Computed values

the Ti-Ag-Zn-Cd compound TiAgZnCd in P4mm, #99 (using the TiAgZnIn cell parameters) was studied in DFT-PBEsol, where its intrinsic resistivity at 300 K equals 19.3 μΩ-cm.
Within DFT-PBEsol, the Nb-Ta-Mo compound NbTa₂Mo₃ in Cmm2, #35 is found to have an intrinsic resistivity at 300 K of 8.8 μΩ-cm.
Within DFT-PBEsol, lithium platinum antimonide (Li₂PtSb) in F-43m, #216 is found to have an intrinsic resistivity at 300 K of 16.2 μΩ-cm.
Within DFT (r2SCAN), vanadium molybdenum arsenide (VMoAs₂) in P-3m1, #164 (using the VMoP₂ cell parameters) is found to have an intrinsic resistivity at 300 K of 21.1 μΩ-cm.
Within DFT-PBEsol, the Ba-Zn-In compound Ba₂ZnIn₃ in Cm, #8 (using the Ba₂MgIn₃ cell parameters) is found to have an intrinsic resistivity at 300 K of 81.0 μΩ-cm.
Within DFT-PBEsol, Ta4WV in P4/mmm is found to have an intrinsic resistivity at 300 K of 17.2 μΩ-cm.
titanium tantalum aluminum carbide (Ti₃TaAl₂C₂) in P3m1, #156 (using the Ti₃TaIn₂C₂ cell parameters) was studied in DFT-PBEsol, where its intrinsic resistivity at 300 K equals 26.6 μΩ-cm.
the Zr-Pd-In compound ZrPd₂In in P6₃/mmc, #194 was studied in DFT-PBEsol, where its intrinsic resistivity at 300 K equals 23.0 μΩ-cm.